Computed values

Formula & Symmetry & Theory & Result \\
\hline
AlGaMgTe2Se2 & No. 5 & r2SCAN+rVV10 & electron effective mass in a direction tilted 3 degrees from the a axis 0.29 mₑ; electron effective mass along the b axis 0.35 mₑ; effective electron mass at 3° to the ab-plane normal 0.41 mₑ \\
Bi2InSe4Cl & C2/m & r2SCAN+rVV10 & electron effective mass along the b axis 0.17 mₑ; effective electron mass at 11° to the ab-plane normal 0.27 mₑ; electron effective mass in a direction tilted 11 degrees from the a axis 0.38 mₑ \\
MoTi2Ba3O9 & No. 12 & r2SCAN+U & electron effective mass along the b axis 0.44 mₑ; effective mass mn* for electrons 20° away from [101] 0.46 mₑ \\
NpAlMgO6 & No. 163 & r2SCAN meta-GGA & ab-plane effective electron mass 23 mₑ; effective mass of electrons along the crystallographic c axis 36 mₑ \\